1. the second intermediate in the aqueous cleavage of the Si-Si bond of Si(OH)3-SiH2PH2 (a cluster model of phosphorus-doped silicon) by HF2⁻, 3 further explicit waters, etchant at 1 mol/L, associative path; at this point: with the bond broken and a new group on the center: B3LYP-D4/C-PCM distance between the central Si and the leaving Si 5.106 angstrom, interatomic distance between Si and F in the new bond 1.612 angstrom, ∠(new bond, bond to LG) 124 deg